First-principles data

formula; symmetry; theory; result
orthorhombic In3Nb2Ti3; Immm, No. 71; r²SCAN; "average Bader volume of Ti 13.6 Å3; average Bader volume of Nb 19.6 Å3; average Bader volume of In 24.0 Å3"
hexagonal Ir12Sc2Si7; P-6, No. 174; r²SCAN; "average Bader volume of Sc 10.8 Å3; average Bader volume of Ir 19.1 Å3; average Bader volume of Si 7.9 Å3"